At the PBE+D3(BJ) level, orthorhombic ZnCl₂ shows a lowest optical phonon at the zone centre (negative if imaginary) of 34.29 cm⁻¹, a mean electronic relative permittivity of 3.098 and a long-wavelength refractive index (mean over directions) of 1.760. In the lab, ZnCl2 (α, I-42d) shows a refractive index of 1.713 (at 589 nm, higher of two principal indices).

At the revPBE level, trigonal AlGaN₂ (P3m1) shows a volume of 11.3 Å³/atom.

At the PW91 level, hcp Cu (+2.25% biaxial (101̄0) strain at constant perpendicular cell length) shows a density of states within about 0.2 eV of the Fermi level of 0.328 states/eV per atom and a mean Fermi velocity of 9.782 10⁵ m/s.

At the GW (G₀W₀@PBE) level, tetragonal MgSrF₄ (P4/mmm) shows a calculated smallest direct gap of 9.204 eV.

According to DFT (PBE), orthorhombic VNbTi₂O₈ (Cmm2) (uniaxial strain ∥ [010]: +3.6%, transverse dimensions constant) has a mean distance to the nearest neighbour of 1.920 Å, a shortest distance from O to its first shell of neighbours of 1.865 Å and a longest distance from O to its first shell of neighbours of 2.172 Å.

According to DFT (PBE), cubic perovskite TiPbO₃ (pressure: 16 GPa) has a lowest optical phonon at the zone centre (negative if imaginary) of -98.31 cm⁻¹.

At the DFT (PBEsol) level, orthorhombic Al₄NiRh₂Ir (Pmm2) shows a density of 9.063 g/cm³, a mean distance to the nearest neighbour of 2.537 Å, a lattice constant a of 2.942 Å, a lattice constant b of 4.195 Å, a lattice constant c of 8.381 Å and a mean distance from the Rh site to its 8 nearest neighbours of 2.570 Å.

At the DFT (PBEsol) level, orthorhombic TaScO₄ (Cmc2₁) (+1% equibiaxial strain in (001)) shows a longest distance from Sc to its first shell of neighbours of 2.557 Å and a strain normal to the (001) plane of -0.511 %.